Simulation summary

otherwise clean 2×1-reconstructed Si(001) with one P atom at the closest like top site that shares no bond with the site, reaction SiH2* → SiH* + H* (decomposition of an adsorbed fragment; the group's H moves to a surface Si atom that is bonded to its site) bridging neighbouring atoms of two dimers in one row (Si and Si), cell cross-section 2.36 nm² parallel to the surface | RPBE//r2SCAN+rVV10 (remark: not checked against measurements; a structure isn't fully relaxed) | reaction energy (ΔE_rxn) 0.11 eV
the reaction CH3CCH2* → CH3CCH* + H* on Ni/Si-terminated NiSi(111) | rev-vdW-DF2 (remark: not checked against measurements) | ΔE_r (each adsorbed species calculated separately) 0.16 eV
Si(111), with one H on each top Si atom, etch step (*Si)GeH2F → *SiF + GeH2(g) (GeH2 leaving), 1.15 nm² cell | HSE06-D3(BJ)//r2SCAN+rVV10 (remark: r2SCAN+rVV10 missed its lab check on desorption) | ΔE for the reaction giving separated products 1.75 eV
the reaction CHCC* → CH* + C2* on Co/Si-terminated CoSi(100) | r2SCAN+rVV10//rev-vdW-DF2 (remark: not checked against measurements; the slab's lower magnetic state isn't used) | ΔE_r (each adsorbed species calculated separately) 0.30 eV
amorphous Si3N4 with 4.3 NH2 and 4.3 NH per nm², reaction [CH3O3S]* + HfCp(NMe2)3 → NMe2* + [CH3O3S]Hf(C5H5)(NMe2)2 (HfCp(NMe2)3 = (cyclopentadienyl)tris(dimethylamido)hafnium) at a full inhibitor layer of methanesulfonic acid (bound by MeSO3H + NH2* → CH3SO3* + NH3; 3.4 per nm²), less one molecule per cell,, 1.16 nm² cell | r2SCAN+rVV10 (remark: not checked against measurements; its edge-sharing tetrahedra may be unusually reactive; one patch of a glass that a learned potential made; the slab has a lower form) | final-state energy with products adsorbed, relative to reactants at infinite separation -1.08 eV | reaction energy from the separated reactants to the separated products -0.44 eV
the reaction Al(N(CH3)2)F* → AlF* + N(CH3)2* on Al-terminated Al3Ta(110) | optB88-vdW//rev-vdW-DF2 (remark: this method puts whole depositions too far uphill) | ΔE_r (each adsorbed species calculated separately) 0.67 eV
OH-terminated amorphous SiO2 (4.1 OH nm⁻²), reaction [C11H19O2]* + Hf(NMe2)4 → NMe2* + [C11H19O2]Hf(NMe2)3 (Hf(NMe2)4 = tetrakis(dimethylamido)hafnium) at a full inhibitor layer of 2,2,6,6-tetramethyl-3,5-heptanedione (enol) (bound by Hthd + OH* → C11H19O2* + H2O; 1.4 per nm²), cell footprint 1.45 nm² | optB88-vdW//r2SCAN+rVV10 (remark: not checked against measurements; one patch of a glass that a learned potential made; the reference layer relaxed to a lower form; the slab has a lower form) | final-state energy with products adsorbed, relative to reactants at infinite separation -1.37 eV | reaction energy from the separated reactants to the separated products -0.56 eV
the reaction CCCCHO* + O* → CCCCO* + OH* on Mo(110) | rev-vdW-DF2 (remark: not checked against measurements) | ΔE_r (each adsorbed species calculated separately) 1.46 eV
reaction TiCpCl* → Ti(Cp)* + Cl* on Si-terminated C49-TiSi2(021) (axes a < c < b) | optB88-vdW//rev-vdW-DF2 (remark: this method puts whole depositions too far uphill; the surface itself rearranges) | ΔE_r (each adsorbed species calculated separately) -0.16 eV
reaction CoCp(CO)2* + O* → CoCp(CO)* + CO2* on Co(0001) | rev-vdW-DF2 (remark: this method puts whole depositions too far uphill) | ΔE_r (each adsorbed species calculated separately) 0.91 eV
SiCl2OH* dissociation to SiClOH* + Cl* over the Ru/Si-terminated CsCl-type RuSi(110) slab | optB88-vdW//rev-vdW-DF2 (remark: not checked against measurements) | ΔE_r (each adsorbed species calculated separately) 0.48 eV
elementary step Al(CH2CHCH2)* + * → Al* + CH2CHCH2* on CoAl(110) (Al/Co termination) | RPBE//rev-vdW-DF2 (remark: this method puts whole depositions too far uphill) | ΔE_r (each adsorbed species calculated separately) 0.25 eV
reaction CH2C(O)CHC(CH2)O* + O* → CH2C(O)CHC(CH)O* + OH* on the Rh(211) surface | rev-vdW-DF2 (remark: not checked against measurements) | ΔE_r (each adsorbed species calculated separately) -0.19 eV
NH3(ads) → NH2(ads) + H(ads) on acetylacetonate-covered Ru(0001) (2.5 ligands/nm²), 1.59 nm² cell, acac: acetylacetonate | rev-vdW-DF2 (remark: not checked against measurements) | ΔE_r (each adsorbed species calculated separately) 0.22 eV
SiH2F2* → SiHF2* + H* on W(110) | RPBE//rev-vdW-DF2 (remark: not checked against measurements) | ΔE_r (each adsorbed species calculated separately) -0.10 eV
clean TiN(100), reaction [C4H9S]* + RuO4 → [C4H9S]ORuO3* at a full inhibitor layer of butanethiol (bound by BuSH → C4H9S* + ½ H2; 5.6 per nm²), cell footprint 1.78 nm² | rev-vdW-DF2//r2SCAN+rVV10 (remark: not checked against measurements; other bonds change too; the reference layer relaxed to a lower form) | final-state energy with products adsorbed, relative to reactants at infinite separation -1.72 eV